{"formula": "methylated amorphous SiO2 (a model of SiOCH), with 2.8 Si-CH3 and 1.4 OH per nm²", "case": "reaction O-H* + Ni(dmap)2 → O-Ni(dmap)* + Hdmap (Ni(dmap)2 = bis(1-dimethylamino-2-propoxo)nickel), 1.45 nm² cell", "xc": "ωB97M-V//r2SCAN+rVV10", "remark": "not checked against measurements; one patch of a glass that a learned potential made; the slab may have a lower form", "adsorbed-product state energy with respect to the isolated reactants [eV]": -1.47, "energy of the separated products relative to the separated reactants [eV]": 0.02, "reaction energy for desorption of the gaseous product [eV]": 1.49}
{"formula": "bare Ru(10-10)", "case": "reaction Ru(EtCp)2 → Ru(EtCp)* + EtCp* (Ru(EtCp)2 = bis(ethylcyclopentadienyl)ruthenium), 0.92 nm² cell, gas at 10 Pa", "xc": "transition-state theory on rev-vdW-DF2//r2SCAN+rVV10", "remark": "this method missed its lab check on sticking probabilities; a higher saddle may lie on the way; crowded by its periodic images; its electronic state is in doubt; r2SCAN+rVV10's magnetism here may be an artefact; the adsorbed molecule has a nearly broken bond; the product can fall back, so it assumes a further step that takes 1 s; the saddle may be that of another motion; with estimated vibrations", "log10 of the site-normalized net reaction rate in s⁻¹ at 150 °C, with competing channels neglected": 1.6, "log10 of the site-normalized net reaction rate in s⁻¹ at 250 °C, with competing channels neglected": 1.3, "log10 of the site-normalized net reaction rate in s⁻¹ at 350 °C, with competing channels neglected": 1.1, "log10 of the site-normalized net reaction rate in s⁻¹ at 450 °C, with competing channels neglected": 1.0}
{"formula": "hydroxylated monoclinic HfO2(-111) slab with a terminal OH density of 2.3 nm⁻² and a bridging OH density of 2.3 nm⁻²", "case": "reaction Ru(tmm)(CO)3 → Ru(tmm)(CO)2* + CO (Ru(tmm)(CO)3 = tricarbonyl(trimethylenemethane)ruthenium) at a full inhibitor layer of (dimethylamino)trimethylsilane (bound by SiMe3(NMe2) + H* → SiC3H9* + C2H7N; 3.1 per nm²), 10 Pa gas pressure, 1.31 nm² cell", "xc": "transition-state theory on optB88-vdW//r2SCAN+rVV10", "remark": "not checked against measurements; from a constrained structure, not a true saddle; with estimated vibrations", "activation energy of the reaction from the adsorbed state, from the local Arrhenius slope at 250 °C [eV]": 4.85, "log10 of the rate constant from the adsorbed state in s⁻¹ at 250 °C": -33.9, "log10 of the probability of reaction per gas-surface collision at 250 °C": -47.3}
{"formula": "clean tungsten (110) surface", "case": "reaction MoO2Br2 → MoO2Br2* (between the inhibitors) at a full inhibitor layer of butanethiol (bound by BuSH → C4H9S* + ½ H2; 6.1 per nm²), less one molecule per cell,, 10 Pa gas pressure, 1.48 nm² cell", "xc": "transition-state theory on optB88-vdW//r2SCAN+rVV10", "remark": "not checked against measurements; from a constrained structure, not a true saddle; other bonds change too; the adsorbed precursor is ionized, so this holds only at about one per cell; the inhibitors move aside, over an unknown barrier; the reference layer relaxed to a lower form; the top may be a constrained point on the way into the layer; with estimated vibrations", "log10 of the site-normalized net reaction rate in s⁻¹ at 250 °C, with competing channels neglected": 1.7, "log10 of the site-normalized net reaction rate in s⁻¹ at 400 °C, with competing channels neglected": 1.1, "log10 of the site-normalized net reaction rate in s⁻¹ at 550 °C, with competing channels neglected": 0.7}
{"formula": "clean copper (111) surface", "case": "inhibitor layer of dichlorodimethylsilane (bound by SiMe2Cl2 → SiC2H6Cl* + Cl*), supercell area of 1.48 nm²", "xc": "rev-vdW-DF2//r2SCAN+rVV10", "remark": "r2SCAN+rVV10 missed its lab check on layers' densities and losses; this layer may not form", "saturation coverage θ_sat (filled until no sites remain or further molecules gain over 0.5 eV less than the first) [molecules per nm²]": 2.0}
{"formula": "clean (100) surface of TiN", "case": "reaction Ru(chd)(CO)3 → Ru(chd)(CO)2* + CO* (Ru(chd)(CO)3 = tricarbonyl(1,3-cyclohexadiene)ruthenium) at a full inhibitor layer of ethanol (bound by EtOH → C2H5O* + ½ H2; 6.7 per nm²), less one molecule per cell,, supercell area of 1.78 nm²", "xc": "r2SCAN+rVV10", "remark": "not checked against measurements; an unconfirmed saddle", "TS energy relative to separated reactants [eV]": 0.88, "reaction barrier from the adsorbed state [eV]": 1.60, "inhibitor-induced shift in transition-state energy (inhibited minus uninhibited surface, each at its best site) [eV]": 1.81}